DFT results

Q: What does Boltzmann equation in r²SCAN+U give for Fe2AlO2(BO3) [Pbam] (remark: without scattering by spins)?
A: The ratio of maximum to minimum directional lattice thermal conductivity at 600 K from the Boltzmann transport equation with r2SCAN+U is 2.08, the r2SCAN+U BTE phonon thermal conductivity κph in the direction of poorest heat conduction at 600 K is 3.40 W/mK and the average lattice thermal conductivity at 600 K (r2SCAN+U) is 4.66 W/mK.